Computed values

tetragonal Co₄InPd₅ (P4/mmm); MACE-MPA-0 (machine-learned potential); elastic constant C44: 88.81 GPa; Poisson's ratio (Hill average): 0.315; longitudinal speed of sound in a polycrystal: 5.020 km/s; transverse speed of sound in a polycrystal: 2.608 km/s; elastic Debye temperature: 357.2 K